gas-phase activation of CH₄ by Ir(Me-amd)(CO) to give the oxidative addition product IrH(Me-amd)(CH₃)(CO), Me-amd: N,N'-dimethylacetamidinate
functional: transition-state theory with Eckart tunneling on PBE0-D3(BJ)//ωB97X-D3(BJ)
remark: the same calculation in ωB97M-V missed its lab check on rates; in ωB97M-V at 300 °C it's limited by collisions, so only an upper bound; overstated, as the saddle lies below the reactants; may be far slower at low pressure
log10 of the rate constant in cm³ molecule⁻¹ s⁻¹ (100 °C, high-pressure limit): -9.2
log10 of the rate constant in cm³ molecule⁻¹ s⁻¹ (200 °C, high-pressure limit): -9.2
log10 of the rate constant in cm³ molecule⁻¹ s⁻¹ (300 °C, high-pressure limit): -9.2
log10 of the rate constant in cm³ molecule⁻¹ s⁻¹ (400 °C, high-pressure limit): -9.1

hexagonal wurtzite Al₀.₆₇Sc₀.₃₃N(0001) slab between the Ti-terminated (111) surfaces of two TiN electrodes shorted together, 8 cation planes thick, ordered alloy with zigzag chains of the rarer cation, rock-salt TiN strained to fit the film, abrupt single-domain model, polarized from bottom to top, with one added N atom in the layer of cation plane 4 from the bottom, one per 55 Å², neutral cell
functional: PBEsol with a finer k-mesh on r2SCAN+rVV10 geometries
remark: not checked against measurements; the electrode is strained by up to 5.6%
formation energy of the added N (relative to N2 at 0 K, uncorrected): 2.30 eV

bare Rh(111), surface Rh atom (bonded to 9 Rh, and to Mo of the adsorbate; level with the adsorbate-free surface's top heavy atom) beside intact adsorbed MoOCl4, coverage 1.01 per nm²
functional: r2SCAN ΔSCF on r2SCAN+rVV10 geometries
remark: its lab check passed, but had no case like this; at best metastable, as a reacted form is lower
core-level Rh 3d5/2 binding energy (from the Fermi level, calibrated to one measured line): 306.55 eV
core-level Rh 3d5/2 binding-energy shift (relative to the substrate's own line): -0.67 eV
initial-state part of the Rh 3d5/2 shift (relative to the substrate's own line): -0.87 eV
final-state (screening) part of the Rh 3d5/2 shift (relative to the substrate's own line): 0.20 eV

tetragonal TiSrO₃ [I4/mcm, no. 140], osmium-for-titanium substitution, charge +3, spin 1/2, about C1 symmetry, nucleus: O with 1 Os at 1.82 Å, 1 Ti at 2.22 Å and 2 Sr at 2.77 to 2.82 Å, 1.82 Å from the atom with the most spin
functional: r2SCAN on HSE06 geometries
remark: some of the distortion may be the host's own
quadrupole coupling eQVzz/h of ¹⁷O: -1.09 MHz
net spin on the atom (in its Voronoi cell): -0.022 electrons

bare Al(111), band of the symmetric C-H stretch of CH3 bonded to Al (one mode per cell) at the reacting site after the step SiMe3* → SiMe2* + Me* (earlier: SiMe3(NMe2) dissociates at its bond to NMe2), 1.1 nm² cell
functional: PBEsol
remark: not checked against measurements; the product may have lower forms
infrared intensity (per cell, field normal to the surface): 7.2 km/mol

the transition state of the gas-phase ligand exchange Al(CH3)2Cl + SiH(CH3)3 → AlH(CH3)Cl + Si(CH3)4, singlet path
functional: ωB97X-D3(BJ)
magnitude of the imaginary frequency: 262 cm-1
Al-Si distance (additional bond between the two reactants): 2.68 Å
Al-Si Mayer bond order (additional bond between the two reactants): 0.27
total Hirshfeld charge on the first reactant's atoms: -0.10 e

Al₃Ru₂ [I4/mmm, no. 139], Os₂Al₃-type crystal, [010] shear loading on (001), cell otherwise free to relax
functional: r²SCAN
distance between the Ru-Al neighbours that the load stretches most (at 17.5% shear strain): 2.949 Å
distance between the Ru-Al neighbours that the load stretches most (at 21% shear strain): 3.043 Å
distance between the Ru-Al neighbours that the load stretches most (at 22.9% shear strain): 3.100 Å
distance between the Ru-Al neighbours that the load stretches most (at 24.5% shear strain): 3.147 Å
distance between the Ru-Al neighbours that the load stretches most (at 26.2% shear strain): 3.207 Å
distance between the Ru-Al neighbours that the load stretches most (at 28% shear strain): 3.278 Å

reconstructed bare monoclinic HfO₂(001) with O then replaced by 2 Br at 0.9 per nm², recoil ejection of HfBr from the surface, outward-normal kick to the whole HfBr group incl. shared ligands, 5 Hf-O and 2 Br-Hf bonds to the surface, Hf 1.92 Å below the highest atom, 1.06 nm² cell, 0 K
functional: r2SCAN molecular dynamics
remark: not checked against measurements; it probably comes clear as an ion, and the cost of making it neutral is counted; may be off, as the trajectory didn't conserve energy well; it passes close to another atom; a weaker kick sends it skimming sideways, and might free it in the end; the threshold for a recoil of one of its atoms alone could be quite different
threshold recoil energy (at which the Hf leaves as HfBrO2): 20.5 eV